DFT results

Formula; Symmetry; Case; Method; Remark; Result
LiMg6Ga2AlTe9; P2/c; -; HSE06 hybrid DFT; -; theoretical VBM–CBM gap 1.0 eV
tetragonal BiTlNaK; P4/nmm, No. 129; -; r2SCAN meta-GGA; -; "D_calc 6.08 g/cm^3; cohesive energy (E_coh) 1.98 eV/atom"
Ag6ZnSi; P-6m2; -; r2SCAN, at 300 K with vibrations; -; V(300 K) from r2SCAN with phonon contributions 16.93 Å^3/atom
monoclinic Mg₂InO₄H₃; P2₁/m, No. 11; -; HSEsol; -; "D_calc 3.92 g/cm^3; decomposition energy (negative if stable) 70 meV/atom"
rhombohedral InSbTe₃; R3m, No. 160; -; r2SCAN+rVV10; -; net magnetic moment μ 0.0 Bohr magnetons per atom
Ta4WSi3; I4/mcm; -; r2SCAN meta-GGA; -; cell volume per atom 15 Å^3/atom
tetragonal ZnAg₂O₂; P4₁2₁2, No. 92; temperature: 900, bands: hse06, carriers: electrons, doping: 19; derived from AMSET without the carriers' screening of phonons (r2SCAN's bands fitted to HSE06's, with spin-orbit coupling), and from the phonons' Boltzmann equation (r2SCAN); -; peak n-type ZT at 900 K with the lattice thermal conductivity scaled from 300 K 0.43
CuScS2; P3m1; -; r2SCANh; -; "electronic dielectric constant 8.07; minimum optical phonon frequency at q = 0 98 cm^-1; frequency of the highest optical mode at the Γ point (LO–TO splitting included) 403 cm^-1"
WBSe2S; P3m1; -; HSE06+D3; -; cell volume per atom 17 Å^3/atom
monoclinic Nb₃Zr₃O₃N₇; Cm, No. 8; gap: HSE06, wavelength: 248, period: 100, width: 30, height: 150; r2SCAN with the gap of HSE06, with independent particles; -; "248 nm refractive index (RI) of the film 2.66; thin-film extinction coefficient (k) at λ = 248 nm 1.46"
triclinic Ta₂ZrZnO₈; P-1, No. 2; -; r2SCAN meta-GGA; -; "G 95 GPa; Young's modulus E 246 GPa"
trigonal Bi₃SbAs₂; P3m1, No. 156; -; HSE06, intrinsic part, bands filled at 300 K; -; "spin Hall conductivity (HSE06) 436 ħ/e S/cm; HSE06 spin Hall conductivity with spin polarization parallel to the spin current 379 ħ/e S/cm"
rhombohedral AgGe₂SbTe₄; R-3m, No. 166; temperature: 600, bands: hse06, doping: 21; Boltzmann transport at a constant relaxation time (r2SCAN's bands fitted to HSE06's, with spin-orbit coupling); -; "CRTA Seebeck coefficient α at a p-type doping level of 10²¹ cm⁻³ and 600 K 83 uV/K; hole conductivity effective mass at p = 10²¹ cm⁻³ and 600 K 0.38 m_0; p-type Fermi surface complexity factor Nv*K* (10²¹ cm⁻³, 600 K) 7.6; p-type power factor maximised over carrier concentration at 600 K for a 10 fs scattering time 68.1 μW/(cm K²); best-axis power factor S²σ at optimal hole doping at 600 K for a relaxation time of 10 fs 69.7 μW/(cm K²); peak σS² along the most favourable axis relative to σS² along the least favourable axis at equal p-type doping (600 K) 1.0"
triclinic Sc₃Gd₅O₁₂; P-1, No. 2; -; r2SCAN meta-GGA; -; "D_calc 7.05 g/cm^3; decomposition energy (negative if stable) 43 meV/atom; cohesive energy (E_coh) 7.05 eV/atom"
orthorhombic TlCs₂Sb₃As₄; P2₁2₁2₁, No. 19; -; HSE06 hybrid DFT; -; theoretical VBM–CBM gap 1.2 eV
Cs3AlBi2; Pbca; (111) surface; r2SCAN+rVV10; perhaps lowered by a distortion; surface formation energy 0.3 J m⁻²
orthorhombic W₇Ti₂La₄O₂₇; Cmmm, No. 65; -; r2SCAN meta-GGA; -; bulk modulus 229 GPa
orthorhombic HfScB₄; Pmma, No. 51; -; r2SCAN meta-GGA; -; formation energy -1.0 eV/atom
gamma-lithium beryllium silicate(110) slab; -; -; r2SCAN meta-GGA; -; ionization potential (IP) 6.7 eV
bcc sulfur hexafluoride; -; -; BSE on r2SCAN; -; "fluorine K-edge XANES linear dichroic signal 0.00 Mb; redshift of the first fluorine K-edge peak from the conduction band onset by the Bethe-Salpeter equation 6.0 eV"
rhombohedral GeSe; R3m; temperature: 600, bands: hse06, carriers: holes, doping: 19; AMSET without the carriers' screening of phonons (r2SCAN's bands fitted to HSE06's, with spin-orbit coupling); -; "intrinsic hole–polar-phonon scattering rate at 600 K 56.2 per ps; Seebeck coefficient calculated with AMSET at 600 K and a hole concentration of 10¹⁹ cm⁻³ 405 uV/K"
zinc-blende germanium carbide; F-43m, No. 216; carriers: both; PBEsol, with the gap widened to HSE06's; -; "electronic dielectric constant with a scissor shift to the HSE06 band gap 7.3; static dielectric constant with the band gap corrected to the HSE06 value 10.3"
Li2CrTi9N12; Cmmm; -; r2SCAN meta-GGA; -; theoretical VBM–CBM gap 0.0 eV
monoclinic InAuSiTe₄; C2, No. 5; -; r2SCAN's bands fitted to HSE06's (with spin-orbit coupling); -; HSE06+SOC band gap of the bands used 1.13 eV